First-principles data

| Crystal | Symmetry | System | Method | Largest screened d-shell local moment in the paramagnetic phase [μ_B] | Highest instantaneous on-site magnetic moment of the d electrons [μ_B] |
|---|---|---|---|---|---|
| FeAl6 | Cmcm, orthorhombic | As_Al (site 3 of 3), 1-in-24 replacement | PBEsol+DMFT | 0.204 | 1.654 |